Simulation summary

According to HSE06+BSE, CsY2TlSe4 (P-6m2) has a n at 589 nm including e–h interaction of 2.815. According to G0W0+BSE, cubic ordered Ge0.5Si2.5N4 (F-43m) has a n at 589 nm including e–h interaction of 2.279. According to G0W0+BSE, cubic aluminum nitride (F-43m) (+1.5% uniaxial strain along [111]) has a n at 589 nm including e–h interaction of 2.204. When unstrained AlN (wurtzite, P63mc) is measured, the refractive index is 2.2 (300 K). According to HSE06+BSE, GaAl3N4 (P3m1) (+0.75% uniaxial strain along [0001]) has a n at 589 nm including e–h interaction of 2.234. According to HSE06+BSE, rhombohedral GaInO3 (R3c) (+1.5% biaxial strain in the (0001) plane, other dimensions held) has a n at 589 nm including e–h interaction of 2.154. At the HSE06+BSE level, LuInSi2O7 (C2) shows a n at 589 nm including e–h interaction of 1.880. According to HSE06+BSE, tetragonal ordered Mg0.25Cd0.25Zn0.5S (P-42m) (+2% biaxial strain in the (001) plane) has a n at 589 nm including e–h interaction of 2.584. At the HSE06+BSE level, trigonal silicon carbide (P3m1) (-1.5% uniaxial strain along [11-20]) shows a n at 589 nm including e–h interaction of 2.701. In experiments on unstrained SiC (phase not stated), the refractive index is 2.65 (powder). According to HSE06+BSE, trigonal ordered Mg0.5Zn0.5Se (P3m1) (at 4.5 GPa) has a n at 589 nm including e–h interaction of 2.632. At the HSE06+BSE level, Zn4Si3GeN8 (P1) shows a n at 589 nm including e–h interaction of 2.337. According to HSE06+BSE, triclinic ordered MgSi0.75Ge0.25N2 (P1) has a n at 589 nm including e–h interaction of 2.204. According to G0W0+BSE, GeSnO3 (R-3c) has a n at 589 nm including e–h interaction of 2.856.